{"formula": "WSe2 (tungsten(IV) selenide)", "case": "neutral Se-site vacancy in a sheet, 36-atom host supercell, W-rich regime", "xc": "DFT (PBEsol)", "formation energy E_f [eV]": 1.9}
{"formula": "NbO (niobium(II) oxide)", "sg": "Pm-3m", "case": "neutral O-site vacancy, 24-atom host supercell, Nb-rich regime", "xc": "r2SCAN meta-GGA", "formation energy E_f [eV]": 1.8}
{"formula": "B4PN3", "sg": "P-43m", "case": "neutral P vacancy, 64-atom cell, from the pure elements", "xc": "r2SCAN meta-GGA", "remark": "doubtful: it includes the strain energy of another functional's geometry", "formation energy E_f [eV]": 4.0}
{"formula": "pyrite-type zinc diselenide", "case": "neutral Se-site vacancy, 24-atom host supercell, Zn-rich regime", "xc": "vdW-DF", "formation energy E_f [eV]": 0.2}
{"formula": "PdAu", "sg": "R-3m", "case": "neutral Pd-site vacancy, 32-atom host supercell, Pd-rich regime", "xc": "DFT (PBE)", "remark": "doubtful: it includes the strain energy of another functional's geometry", "formation energy E_f [eV]": 1.1}
{"formula": "ScTaO4 (scandium orthotantalate)", "sg": "Cmmm", "case": "neutral Ta antisite on the Sc site, 24-atom supercell, referenced to the pure elements", "xc": "r2SCAN meta-GGA", "remark": "doubtful: it includes the strain energy of another functional's geometry", "formation energy E_f [eV]": 3.7}
{"formula": "MgPbI4", "sg": "P-3m1", "case": "neutral Mg-site vacancy, 24-atom supercell, referenced to the pure elements", "xc": "DFT-LDA", "remark": "doubtful: it includes the strain energy of another functional's geometry", "formation energy E_f [eV]": 4.8}
{"formula": "ordered Hf0.5Zr0.5Se2", "sg": "I-4m2", "case": "neutral Hf antisite on the Zr site, 30-atom supercell, referenced to the pure elements", "xc": "TPSS", "remark": "doubtful: it includes the strain energy of another functional's geometry", "formation energy E_f [eV]": 0.1}